Computed values

When a Si antisite on the C site next to a C vacancy in 4H-silicon carbide (hexagonal and quasi-cubic C sites, net spin 1 μB at charge +1 and 0 μB at charge 0, metastable configuration at charge +1) is calculated with hybrid DFT (HSE06), the configuration-coordinate difference ΔQ between the q = +1 and q = 0 equilibrium geometries is 1.85 amu^½ Å and the largest atomic displacement between the +1 and 0 charge states is 0.20 Å.

When interstitial F near the a-HfO₂/a-InGaZn₄O₇ interface (z = 0.4 Å into a-InGaZn₄O₇ (z = 0 at interface 2), nearest bonded atoms 2 Hf at q = +1 and 1 Hf at q = -1) is calculated with hybrid DFT (HSE06) (remark: one site in one model; the glass itself may hold the carrier; includes a wider rearrangement of the stack; involves a charge at which the stack's own anions bond to each other; the defect moves or rebonds away from this site; its depth differs with its charge; this method missed its lab check; includes rebonding), the configuration-coordinate difference ΔQ between the +1 and -1 charge states is 26.0 amu^½ Å.

When a P dopant on an Al site in wurtzite aluminum nitride (overall spin moment 1 μB when the defect charge is +1, 0 μB when it is 0, metastable arrangement when it is +1) is calculated with hybrid DFT (HSE06) (remark: one charge is never the lowest (negative U)), the configuration-coordinate difference ΔQ between the q = +1 and q = 0 equilibrium geometries is 2.60 amu^½ Å and the largest atomic displacement between the +1 and 0 charge states is 0.52 Å.

When Li on Ga's site next to interstitial F in wurtzite GaN (P63mc) (net spin 0 μB at charge -1 and 1 μB at charge -2) is calculated with DFT (r2SCAN), the configuration-coordinate difference ΔQ between the q = -1 and q = -2 equilibrium geometries is 5.90 amu^½ Å and the largest atomic displacement between the -1 and -2 charge states is 1.22 Å.

We ran DFT (r2SCAN) on an Al dopant on a Si site next to an As dopant on a Si site in α-quartz silica (P3₂21, No. 154) (spin state with total moment 1 μB for defect charge +1 and 0 μB for defect charge 0) and found that its configuration-coordinate difference ΔQ between the q = +1 and q = 0 equilibrium geometries is 1.26 amu^½ Å and its largest atomic displacement between the +1 and 0 charge states is 0.10 Å.

When interstitial H next to interstitial O in bixbyite In2O3 (Ia-3) (net spin 1 μB at charge +2 and 0 μB at charge +1, in a metastable form at charge +2) is calculated with DFT (r2SCAN) (remark: the pair isn't bound at some charges; one charge would lose its carrier to a band), the configuration-coordinate difference ΔQ between the q = +2 and q = +1 equilibrium geometries is 2.69 amu^½ Å and the largest atomic displacement between the +2 and +1 charge states is 0.42 Å.

We ran DFT (r2SCAN) on a Ge dopant on a Hf site in hafnium silicate (I4₁/amd, No. 141) (spin state with total moment 0 μB for defect charge 0 and 1 μB for defect charge -1) (remark: one charge is never the lowest (negative U)) and found that its configuration-coordinate difference ΔQ between the q = 0 and q = -1 equilibrium geometries is 2.86 amu^½ Å and its largest atomic displacement between the 0 and -1 charge states is 0.21 Å.

We ran DFT (r2SCAN) on Al on Si's site next to a vacancy of N in β-Si3N4 (P63/m) (on the N site with 3 Si neighbours at a mean 1.73 Å, net spin 1 μB at charge +1 and 0 μB at charge 0) (remark: one charge is never the lowest (negative U); one charge would lose its carrier to a band) and found that its configuration-coordinate difference ΔQ between the q = +1 and q = 0 equilibrium geometries is 2.82 amu^½ Å and its largest atomic displacement between the +1 and 0 charge states is 0.28 Å.